crystal	space group	theory	CBM effective mass [m₀]
HgCsFCl2	P2_1/m, monoclinic	sX-LDA	0.49